Q: What does rev-vdW-DF2//r²SCAN+rVV10 give for the reaction Zn-O-H* + InMe3 → Zn-O-InMe2* + CH4 (next cycle's ligand exchange; following O-H* + ZnMe2 → O-ZnMe* + CH4 and then O-ZnMe* + H2O → O-Zn(OH)* + CH4; the grafted Zn is bonded to one O and one OH of the surface) on (101)-oriented alpha-cristobalite SiO2 with a silanol number of 4.9 OH/nm2 (all single silanols) (1.63 nm² surface cell) (remark: r2SCAN+rVV10 missed its lab check on barriers; a lower path may exist; other bonds change too)?
A: The reverse barrier (from the adsorbed products) is 1.63 eV.